Computed values

BaPt4Al4 (space group I4/m), (001) surface, 9.2 Å film by DFT-PBEsol -> surface formation energy 1.23 J m⁻²
NiPt$_{2}$Co (space group I4/mmm), (100) surface, 3.8 Å film by DFT-PBEsol -> surface formation energy 2.50 J m⁻²